crystal & symmetry & system & functional & remark & equilibrium Ea for Al-vacancy-assisted diffusion from the ground-state site, Pt-rich [eV] & equilibrium activation energy for diffusion by the Al vacancy mechanism, relative to its most stable site (Al-rich limit) [eV] \\
\hline
platinum dialuminide (PtAl₂) & Fm-3m, cubic & Fe impurity, rich limits set by the pure elements or spontaneous vacancies, ignoring other compounds & r²SCAN & this method missed its lab check & 2.03 & 4.87 \\